First-principles data

binary-encounter-Bethe (BEB) theory on Hartree-Fock orbitals with an ωB97M-V threshold run on gaseous SiClBr3, name: tribromochlorosilane (remark: not checked against measurements) finished: electron-impact ionization rate coefficient (Maxwellian electrons, kT = 2 eV) = 3.1e-16 m³/s, electron-impact ionization rate coefficient (Maxwellian electrons, kT = 3 eV) = 3.1e-15 m³/s, electron-impact ionization rate coefficient (Maxwellian electrons, kT = 5 eV) = 2.2e-14 m³/s, electron-impact ionization rate coefficient (Maxwellian electrons, kT = 10 eV) = 1.2e-13 m³/s
GGA-PBEsol run on RuSi (Pm-3m), antisite disorder, long-range order parameter 0.75, where 1 is ordered and 0 random (remark: the lattice partly rebuilt itself on relaxing; a cell changed shape, which a film might not allow; not fully relaxed) finished: density = 8.32 g/cm³, volume change from the perfect crystal with as many sites (uncertain by 0.5 points or more) = 4.1 %
r2SCAN on r2SCAN+rVV10 geometries run on uncovered (111) face of iridium, surface Ir atom (bonded to 9 Ir, and to 2 C of the adsorbate; 0.1 Å above the adsorbate-free surface's top heavy atom) beside intact adsorbed C2H2, coverage 0.98 per nm² finished: Bader charge of Ir (ground state) = 0.06 e, Bader charge of Ir (with the core hole, counting its charge) = -0.09 e
PBEsol + a Boltzmann size-effect model run on LuCd₂ (P6/mmm, hexagonal), (10-11) top surface, current along [-12-10], single crystal with fully diffuse surfaces (remark: not checked against measurements; its bulk resistivity comes from a calculation that missed its lab check; the phonons aren't converged; the lattice has imaginary phonons at 295 K in one or more functionals) finished: square-wire resistivity at 295 K (5 nm wide) = 38.9 μΩ cm, square-wire resistivity at 295 K (10 nm wide) = 28.5 μΩ cm, square-wire resistivity at 295 K (20 nm wide) = 23.1 μΩ cm
r2SCAN+rVV10 run on HF adsorbed on the hydroxylated (-111) surface of monoclinic HfO₂ carrying 2.3 terminal OH, 2.3 bridging OH and 2.3 H₂O per nm², coverage 0.76 per nm², reacted: split into F (on Hf) and H (on O), 1 F-H bond opened (remark: not checked against measurements; other products may be lower) finished: reactive adsorption energy from the gas (negative if exothermic) = -1.79 eV
rev-vdW-DF2 run on Mo-site Ti in free-standing 2H-MoSe₂ single layer (remark: such values missed their lab check) finished: transition level above valence band (+1/0) = -0.19 eV, transition level below conduction band (+1/0) = 1.68 eV, transition level relative to the vacuum level (+1/0) = -5.72 eV, transition level above valence band (0/-1) = 0.55 eV, transition level below conduction band (0/-1) = 0.94 eV, transition level relative to the vacuum level (0/-1) = -4.98 eV
HSE06 (relaxed in HSE06) run on molecular N₂ interstitial defect in amorphous GaZnO (Ga/Zn = 2/1), at a site beside a void where it rests at charge 0 as an N2 molecule, with N bonded to no metal, and N bonded to Zn at 2.20 Å, Fermi level at the conduction band minimum, against N2 gas (remark: a learned potential made the glass; not checked against measurements; without dispersion; one site in one model) finished: formation energy (charge 0) = 1.35 eV
LAK on r2SCAN geometries run on In-Ga-Zn oxide (amorphous, 10:1:1 metal atomic ratio), O atom (bonded to 3 In; 2.93 Å from the defect) at an O vacancy holding one H (charge +1; as H on metal; the missing O was bonded to 3 In and 1 Zn; nearest metals In at 2.1 Å, In at 2.2 Å, Zn at 2.4 Å, In at 2.8 Å and In at 3.4 Å) (remark: such values missed their lab check; a learned potential made the glass) finished: quadrupole coupling C_Q of ¹⁷O = 4.99 MHz